First-principles data

[ωB97M(2)//PBE0-D3(BJ)] gas-phase reaction [ZrMe4]2 → 2 ZrMe4 (remark: not checked against measurements): ΔH_diss(298 K) = 54.9 kJ/mol
[PW6B95-D3(BJ)//ωB97X-D3(BJ) (ωB97X-V for some structures)] vapor-phase oxidative addition (OA) step Ru(C₆H₆) + H₂ → RuH₂(C₆H₆) (remark: the same calculation in ωB97M-V missed its lab check on transition metals' reaction enthalpies): ΔrH(298 K) = -119.1 kJ/mol
[scalar-relativistic ωB97M-V] free pair of neutral palladium and barium atoms, lowest-lying state found, unrestricted orbitals (remark: unlike r2SCAN's): Nα − Nβ at R = 0.7 Å = 4
[DFT-PBEsol] nickel disilicide (NiSi₂), (221) surface, fluorite structure, unreconstructed, terrace ending in a whole Si-Ni-Si layer, vicinal to (111), second lowest-energy edge termination in PBEsol at midway chemical potentials, whose least coordinated atom is Ni with 4 neighbours, with 1 fewer Si atom per period than the crystal and its terraces would have (remark: not checked against measurements): electron work function = 4.71 eV
[CCSD(T)//ωB97X-D3(BJ)] gaseous ZrCl2, name: zirconium dichloride (remark: not a one-electron transition, so may not be a spectrum's first strong band): vertical IP = 7.57 eV
[r2SCAN-D4//ωB97X-D3(BJ)] the gas-phase dissociative ionization e⁻ + SnHEt3 → SnHEt2⁺ + C2H5 + 2 e⁻ (remark: not checked against measurements): thermochemical threshold Eth(0 K) = 9.02 eV
[scalar-relativistic r2SCAN] free pair of neutral silicon and xenon atoms, zero of energy at infinitely separated atoms, lowest electronic state obtained (remark: not checked against measurements): interaction potential at an internuclear distance of 0.6 Å = 840.4 eV, interaction potential at an internuclear distance of 0.7 Å = 514.0 eV, interaction potential at an internuclear distance of 0.8 Å = 322.4 eV, interaction potential at an internuclear distance of 0.9 Å = 212.0 eV, interaction potential at an internuclear distance of 1 Å = 145.3 eV, interaction potential at an internuclear distance of 1.1 Å = 102.3 eV
[binary-encounter-Bethe (BEB) theory on Hartree-Fock orbitals with an ωB97M-V threshold] gaseous VH2, name: vanadium dihydride (remark: not checked against measurements; its ionization threshold is unsure; Hartree-Fock's electronic state may differ from DFT's): Maxwellian electron-impact ionization rate coefficient at Te = 2 eV = 5.8e-16 m³/s, Maxwellian electron-impact ionization rate coefficient at Te = 3 eV = 3.3e-15 m³/s, Maxwellian electron-impact ionization rate coefficient at Te = 5 eV = 1.5e-14 m³/s, Maxwellian electron-impact ionization rate coefficient at Te = 10 eV = 5.8e-14 m³/s
[DFT-r2SCAN] amorphous In-Ga-Zn-O (In:Ga:Zn = 1:1:2), Zn atom (neighbours O at 1.95, 1.98, 2.04 and 2.10 Å; nearest metal Zn at 2.85 Å; 3.1 Å from the defect) at an O vacancy holding one H (charge 0; as H on metal; the missing O was bonded to 1 In and 2 Zn; nearest metals In at 1.6 Å, Zn at 2.2 Å, Zn at 2.4 Å, Zn at 3.1 Å and Ga at 3.4 Å) (remark: not checked against measurements; a learned potential made the glass; it may ionize in a larger cell; the isotropic part lacks core polarization; this form is never the stable one in HSE06): isotropic ⁶⁷Zn hyperfine coupling constant = 6.3 MHz, ⁶⁷Zn HFC tensor principal value of least magnitude = 6.1 MHz, ⁶⁷Zn hyperfine coupling Ayy (intermediate-magnitude principal value) = 6.2 MHz, ⁶⁷Zn HFC tensor principal value of greatest magnitude = 6.6 MHz
[vdW-DF2] dimethylamine adsorbed on an adsorbate-free Co(0001) surface, molecular adsorption, coverage 1.19 nm⁻²: d_min(N_ads-Co_surf) = 2.26 Å
[r2SCAN+rVV10] cation-anion co-doped m-ZrO₂ (P21/c), La on 3.12% of cation sites, Cl on 1.56% of anion sites, fully relaxed, single Zr₃₁LaO₆₃Cl SQS (remark: not checked against measurements): mean high-frequency relative permittivity = 4.93
[DFT-HSE06] monoclinic ZrO2 (P21/c), vacancy of O next to a vacancy of Zr, charge -1, spin 1/2, on the O site with 3 Zr at a mean 2.09 Å, about C1 symmetry, nucleus: Zr with 7 O at 2.05 to 2.27 Å, 4.63 Å from the atom with the most spin (remark: this charge is never the stable one; the isotropic part is numerically unsure by about 3 MHz; the isotropic part lacks core polarization): isotropic hyperfine parameter a for zirconium-91 = -2.25 MHz
[DFT-r2SCAN] amorphous In-Ga-Zn-O (In:Ga:Zn = 1:2:1), O atom (neighbours Ga at 1.82 Å (which has 3 O), Zn at 1.89 Å (5 O), Zn at 1.93 Å (4 O); 2.41 Å from the defect) at an O vacancy (charge +1; the missing O was bonded to 1 In, 2 Ga and 1 Zn; nearest metals Ga at 1.8 Å, In at 1.9 Å, Ga at 2.1 Å, Zn at 2.5 Å and Zn at 3.5 Å) (remark: a learned potential made the glass; this form is never the stable one in HSE06): s-orbital spin population in the atom's PAW sphere = 0.004 electrons, l = 1 projected spin population in the atom's PAW augmentation sphere = 0.053 electrons
[HSE06 + Boltzmann transport with a constant mean free path] TlCu₄S₃ (P4/mmm), at the r2SCAN equilibrium geometry (remark: the same calculation in r2SCAN missed its lab check; so anisotropic that a polycrystal's value can lie far from the mean): 295 K Hall concentration (unsigned, from the mean Hall coefficient) = 0.993 ×10²² cm⁻³, μH/λ at 295 K (mean free path λ in nm) = 2.15 cm²/(V s)
[r2SCAN+rVV10//rev-vdW-DF2] (CH₃)₃CN(ads) on tetragonal MoSi₂(112), Si termination, surface cell area 1.65 nm² (remark: not checked against measurements; the surface itself rearranges): mean energy of formation per adspecies at a surface density of 4.2 nm⁻², relative to CH₄(g), NH₃(g) and H₂(g) = 3.01 eV
[r2SCAN + defect scattering theory] titanium disilicide (TiSi₂) (Fddd), Rh at the Si position, lattice parameters ordered a < b < c (remark: not checked against measurements): orientationally averaged specific residual resistivity (dilute limit) = 37.6 μΩ cm per at.%, a-axis residual resistivity per atomic percent in the dilute limit = 33.2 μΩ cm per at.%, b-axis residual resistivity per atomic percent in the dilute limit = 36.4 μΩ cm per at.%, c-axis residual resistivity per atomic percent in the dilute limit = 43.3 μΩ cm per at.%